DFT results

formula, space group, system, method, result
SrIr2P2, "P32, no. 145", "Ni_Ir defect (site 2 of 2), 1 in 18", GGA-PBEsol, energy of substitution 0.5 eV
SrZnBiH, P3m1, "(11-20) surface, 9.0 Å film", PET-OMat-S (machine-learned potential), specific surface energy 0.4 J/m²
TaMoSe4, -, "Cl substituting for Se (next to 3 Ta) in a sheet, 1 in 24", PET-OMat-S (machine-learned potential), energy of substitution -0.8 eV
CaLa2Ru, C2/m, -, GGA-PBEsol, computed band gap 0.0 eV